Calculated properties

Formula, Symmetry, System, Theory, Energy relative to the unstrained structure [meV per atom], Mean in-plane stress σ∥ (positive = tensile) [GPa]
AsBrCd2, P3m1, (0001) plane strained biaxially by -0.5%, MACE-MPA-0+D3(BJ) (machine-learned potential), 0.360, -0.372